First-principles data

| formula | symmetry | case | method | remark | result |
|---|---|---|---|---|---|
| BaPO3 | Fm-3m, no. 225 | - | SCAN | doubtful: it includes the strain energy of another functional's geometry | formation energy from the elements -2.16 eV per atom |
| Sr3CaBr8 | I4/mmm, no. 139 | +1.5% uniaxial strain parallel to [001] | HSE06 | - | average volume per atom 33.4 Å^3/atom |
| TiRe | Pm-3m, no. 221 | - | LDA | - | D(E) averaged from about 0.2 eV below to about 0.2 eV above EF 0.747 states/eV per atom; average vF 6.305 10⁵ m/s; ħω_p (directional average) 7.820 eV; ⟨ρλ⟩ (orientational average) 6.303 10⁻¹⁶ Ω m² |
| ZrP2O6F2 | P-3m1 | +1% biaxial strain in the (0001) plane | SevenNet-0+D3(BJ) (machine-learned potential) | - | average volume per atom 13.6 Å^3/atom |
| HfTa2N | P4/nmm | - | MS1 | - | formation energy from the elements -0.82 eV per atom |
| VPtGe | P21/m, no. 11 | biaxially strained by +1.5% in the (100) plane | r²SCAN | - | D(E) averaged from about 0.2 eV below to about 0.2 eV above EF 0.525 states/eV per atom; energy relative to the unstrained structure 5.197 meV atom⁻¹; mean in-plane stress (negative in compression) 3.737 GPa |
| Hf2TaSe2Te4 | P3m1 | - | rVV10 | - | formation energy from the elements -0.74 eV per atom |
| TiGaB | P-6m2, no. 187 | biaxially strained by -0.5% in the (0001) plane | PBEsol | without LO-TO splitting | highest-frequency Γ mode without LO–TO splitting 657 1/cm |